{"compound": "PtTl2F6", "space_group": "P-3m1, #164", "method": "N12", "reflectance at 589 nm [%]": 14.98, "refractive index at 589 nm": 2.263, "extinction coefficient at 589 nm": 0.004, "refractive index at 193 nm": 2.504, "extinction coefficient at 193 nm": 1.786}
{"compound": "A15 Cr", "method": "DFT (r2SCAN)", "reflectance at 589 nm [%]": 67.25, "refractive index at 589 nm": 3.860, "extinction coefficient at 589 nm": 4.850, "refractive index at 193 nm": 0.836, "extinction coefficient at 193 nm": 2.575, "measured": "Cr (Im-3m): refractive index 3.19 (at 633 nm)"}
{"compound": "HfAg5", "space_group": "P4/mmm", "method": "DFT (r2SCAN)", "reflectance at 589 nm [%]": 76.55, "refractive index at 589 nm": 1.215, "extinction coefficient at 193 nm": 1.568}
{"compound": "LaTiAl2O6", "space_group": "P-3m1", "system": "on the lattice of LaLuAl2O6", "method": "DFT-PBEsol", "reflectance at 589 nm [%]": 13.91, "refractive index at 589 nm": 2.188, "extinction coefficient at 589 nm": 0.061, "refractive index at 193 nm": 2.151, "extinction coefficient at 193 nm": 1.141}
{"compound": "Co7AuIn4", "space_group": "P-6m2", "method": "DFT-PBEsol", "reflectance at 589 nm [%]": 56.78, "refractive index at 589 nm": 2.379, "extinction coefficient at 589 nm": 3.256, "refractive index at 193 nm": 1.425, "extinction coefficient at 193 nm": 2.278}
{"compound": "K2HgF6", "space_group": "Fm-3m, #225", "method": "DFT (r2SCAN)", "reflectance at 589 nm [%]": 27.21, "refractive index at 589 nm": 1.742, "extinction coefficient at 589 nm": 1.433, "refractive index at 193 nm": 1.436, "extinction coefficient at 193 nm": 0.017}
{"compound": "In2Ga2NSb3", "space_group": "P4mm", "method": "DFT-PBEsol", "remark": "doubtful: the cells may differ in a second way, such as a distortion that only some of them made, so their differences needn't come from the stated change", "reflectance at 589 nm [%]": 68.30, "refractive index at 589 nm": 2.346, "extinction coefficient at 589 nm": 4.290, "refractive index at 193 nm": 0.764, "extinction coefficient at 193 nm": 2.136}
{"compound": "TiB2", "space_group": "P6/mmm, #191", "system": "in the InB2 lattice", "method": "DFT (r2SCAN)", "reflectance at 589 nm [%]": 51.80, "refractive index at 589 nm": 2.880, "extinction coefficient at 589 nm": 2.974, "refractive index at 193 nm": 1.493, "extinction coefficient at 193 nm": 2.213}
{"compound": "MgV2O5", "space_group": "Cmcm", "method": "DFT-PBEsol", "reflectance at 589 nm [%]": 14.77, "refractive index at 589 nm": 2.247, "extinction coefficient at 589 nm": 0.051, "refractive index at 193 nm": 2.081, "extinction coefficient at 193 nm": 1.415}
{"compound": "CuAlSe2", "space_group": "R3m", "method": "GAM", "reflectance at 589 nm [%]": 24.89, "refractive index at 589 nm": 2.909, "extinction coefficient at 589 nm": 0.461, "refractive index at 193 nm": 2.143, "extinction coefficient at 193 nm": 2.106, "measured": "CuAlSe2 (chalcopyrite, I-42d): refractive index 2.6"}
{"compound": "Sn2WMoS8", "space_group": "P3m1", "method": "DFT (LDA)", "reflectance at 589 nm [%]": 41.18, "refractive index at 589 nm": 4.209, "extinction coefficient at 589 nm": 1.220, "refractive index at 193 nm": 2.040, "extinction coefficient at 193 nm": 2.686}
{"compound": "TaRh", "space_group": "Pm-3m, #221", "method": "WC", "reflectance at 589 nm [%]": 34.57, "refractive index at 589 nm": 1.956, "extinction coefficient at 589 nm": 1.794, "refractive index at 193 nm": 1.245, "extinction coefficient at 193 nm": 3.001}